gaseous ZnCl(dmp), name: chloro(3-dimethylaminopropyl)zinc
functional: G0W0@ωB97X-D3(BJ)//ωB97X-D3(BJ)
remark: not checked against measurements
BE of occupied level 20 (levels counted from the highest, degeneracies grouped): 23.2 eV
BE of occupied level 21 (levels counted from the highest, degeneracies grouped): 23.7 eV
BE of occupied level 22 (levels counted from the highest, degeneracies grouped): 24.9 eV
BE of occupied level 23 (levels counted from the highest, degeneracies grouped): 29.5 eV

gaseous Zn(OtBu)2, name: bis(tert-butoxo)zinc
functional: G0W0@ωB97X-D3(BJ)//ωB97X-D3(BJ)
remark: not checked against measurements
BE of occupied level 20 (levels counted from the highest, degeneracies grouped): 22.4 eV
BE of occupied level 21 (levels counted from the highest, degeneracies grouped): 24.7 eV
BE of occupied level 22 (levels counted from the highest, degeneracies grouped): 29.7 eV